Calculations on Fe₂Mn (Cmme) ((100) biaxial strain, ε = +0.8%) with MEAM (force field) yield a volume of 12.0 Å³ per atom.
With PET-OMat-S (machine-learned potential), we obtain for SiSn (Fm-3m) a shear modulus (Hill average) of 17.71 GPa, a Young's modulus (Hill average) of 47.31 GPa, an energy relative to the R-3m structure of 118.7 meV/atom, a Poisson's ratio (Hill average) of 0.336, a longitudinal speed of sound in a polycrystal of 3.653 km/s and a transverse speed of sound in a polycrystal of 1.815 km/s.
Calculations on Cr₃Fe₃Ir₂ (P-6m2) with RPBE yield a density of states within about 0.2 eV of the Fermi level of 0.998 states/eV per atom.
With PBE, we obtain for ordered Sr₀.₅Ca₀.₅PbO₃ (P4/mmm) (remark: doubtful) a density of states within about 0.2 eV of the Fermi level of 0.077 states/eV per atom.